First-principles data

Formula & Symmetry & Case & Theory & Remark & Result \\
\hline
orthorhombic Sr3MnN3 & Cmcm & Zn on the Mn site, 1 in 4 & hybrid DFT (HSE06) & - & calculated largest energy gap near the Fermi level 1.120 eV; calculated HOMO-LUMO gap 1.120 eV; net spin magnetic moment per cell 3 μ_B; maximum site-projected spin moment 1.873 μ_B \\
InGa3As3Sb & Pm & neutral As vacancy (next to 3 Ga and 1 In), 32-atom cell, from the pure elements & hybrid DFT (HSE06) & doubtful: it includes the strain energy of another functional's geometry & ΔEf 3.21 eV \\
(10-10) trigonal Ga6SbAs5 surface & P31m & 6.1 Å film & HSE06@PBE & - & conduction band minimum below the vacuum level 4.24 eV \\
(110) monoclinic Rh2CoSe6 surface & C2/m & 3.6 Å film & DFT (PBEsol) & - & mean density of states in a window of roughly ±0.2 eV centred on EF 0.585 states/eV per atom; spin polarization near the Fermi level -34.30 %; maximum site-projected spin moment 0.861 μ_B \\